* a-In–Ga–Zn–O with cation ratio In:Ga:Zn = 2:3:1, O atom (bonded to 1 In and 2 Ga; 3.92 Å from the defect) at an O vacancy holding one H (charge -1; as H on metal; the missing O was bonded to 3 In; nearest metals In at 1.8 Å, In at 2.3 Å, In at 2.5 Å, Zn at 2.9 Å and Ga at 3.0 Å): r2SCAN meta-GGA (remark: not checked against measurements; a learned potential made the glass; metals trap two of the electrons, and in HSE06 such forms are almost never as stable as charge +1; without the cell's charged background, about 0.2 eV higher per unit of positive charge; with the core hole its sign may differ) O 1s binding energy shift without final-state effects, relative to the O average in the defect-free film 0.17 eV, ΔEB(O 1s, initial state) with respect to the same site in the defect-free cell -0.08 eV
* non-crystalline In-Ga oxide of metal composition In:Ga = 3:1, O atom (bonded to 3 In; 3.32 Å from the defect) at interstitial H (charge +1; as a hydroxyl; nearest metals In at 2.6 Å, In at 2.6 Å, In at 2.6 Å, In at 2.8 Å and In at 3.2 Å): r2SCAN meta-GGA (remark: not checked against measurements; a learned potential made the glass; includes a lasting rearrangement of the glass; without the cell's charged background, about 0.2 eV higher per unit of positive charge; with the core hole its sign may differ) O 1s binding energy shift without final-state effects, relative to the O average in the defect-free film 0.12 eV, ΔEB(O 1s, initial state) with respect to the same site in the defect-free cell 0.10 eV
* non-crystalline In-Ga oxide of metal composition In:Ga = 2:1, O atom (bonded to 2 In and 1 Ga; 3.02 Å from the defect) at an O vacancy (charge 0; the missing O was bonded to 2 In and 2 Ga; nearest metals In at 1.7 Å, Ga at 1.7 Å, In at 2.1 Å, Ga at 2.9 Å and Ga at 3.6 Å): r2SCAN meta-GGA (remark: not checked against measurements; a learned potential made the glass; includes a lasting rearrangement of the glass; with the core hole its sign may differ) O 1s binding energy shift without final-state effects, relative to the O average in the defect-free film -0.29 eV, ΔEB(O 1s, initial state) with respect to the same site in the defect-free cell -0.10 eV
* non-crystalline In-Zn oxide of metal composition In:Zn = 1:2, O atom (bonded to 1 In and 3 Zn; 3.13 Å from the defect) at an O vacancy holding one H (charge +1; as H on metal; the missing O was bonded to 2 In and 2 Zn; nearest metals Zn at 1.9 Å, In at 2.3 Å, Zn at 2.6 Å, In at 2.7 Å and Zn at 3.1 Å): r2SCAN meta-GGA (remark: not checked against measurements; a learned potential made the glass; without the cell's charged background, about 0.2 eV higher per unit of positive charge; with the core hole its sign may differ) O 1s binding energy shift without final-state effects, relative to the O average in the defect-free film -0.17 eV, ΔEB(O 1s, initial state) with respect to the same site in the defect-free cell 0.17 eV
* amorphous In-Ga oxide (In:Ga = 1:5), O atom (bonded to 1 In and 2 Ga; 3.99 Å from the defect) (the higher in shift of 2 such) at interstitial H (charge +1; as a hydroxyl; nearest metals Ga at 2.4 Å, Ga at 2.6 Å, Ga at 2.7 Å, In at 2.8 Å and In at 2.9 Å): r2SCAN meta-GGA (remark: not checked against measurements; a learned potential made the glass; without the cell's charged background, about 0.2 eV higher per unit of positive charge; with the core hole its sign may differ) O 1s binding energy shift without final-state effects, relative to the O average in the defect-free film 0.38 eV, ΔEB(O 1s, initial state) with respect to the same site in the defect-free cell 0.01 eV
* InGaZnO4 (amorphous), O atom (bonded to 2 In, 1 Ga and 1 Zn; 3.89 Å from the defect) at an O vacancy holding one H (charge -1; as H on metal; the missing O was bonded to 2 In and 1 Zn; nearest metals In at 1.8 Å, In at 1.9 Å, Zn at 2.2 Å, Ga at 2.8 Å and Ga at 3.0 Å): r2SCAN meta-GGA (remark: not checked against measurements; a learned potential made the glass; the structure isn't a minimum in HSE06; it may ionize in a larger cell; metals trap two of the electrons, and in HSE06 such forms are almost never as stable as charge +1; without the cell's charged background, about 0.2 eV higher per unit of positive charge; with the core hole its sign may differ) O 1s binding energy shift without final-state effects, relative to the O average in the defect-free film -0.38 eV, ΔEB(O 1s, initial state) with respect to the same site in the defect-free cell -0.05 eV
* a-In–Ga–Zn–O with cation ratio In:Ga:Zn = 3:2:1, O atom (of a hydroxyl; neighbours Ga at 1.86 Å (which has 4 O), In at 2.21 Å (6 O); H at 1.027 Å; 1.03 Å from the defect) at interstitial H (charge -1; as a hydroxyl; nearest metals Ga at 2.3 Å, Zn at 2.6 Å, In at 2.7 Å, Ga at 2.7 Å and Ga at 3.0 Å): r2SCAN meta-GGA (remark: not checked against measurements; a learned potential made the glass; it may ionize in a larger cell; metals trap two of the electrons, and in HSE06 such forms are almost never as stable as charge +1; without the cell's charged background, about 0.2 eV higher per unit of positive charge; with the core hole its sign may differ) O 1s binding energy shift without final-state effects, relative to the O average in the defect-free film 0.45 eV, ΔEB(O 1s, initial state) with respect to the same site in the defect-free cell 0.47 eV
* amorphous In-Ga-Zn oxide (In:Ga:Zn = 3:1:1), O atom (bonded to 2 In and 1 Ga; 3.56 Å from the defect) at an O vacancy (charge +2; the missing O was bonded to 3 In and 1 Zn; nearest metals In at 2.5 Å, In at 2.6 Å, Zn at 2.7 Å, In at 2.9 Å and In at 3.4 Å): r2SCAN meta-GGA (remark: not checked against measurements; a learned potential made the glass; without the cell's charged background, about 0.2 eV higher per unit of positive charge; with the core hole its sign may differ) O 1s binding energy shift without final-state effects, relative to the O average in the defect-free film 0.19 eV, ΔEB(O 1s, initial state) with respect to the same site in the defect-free cell 0.17 eV